DFT results

r2SCAN+U gives CaNiF6 in R-3 a bulk modulus of 28 GPa.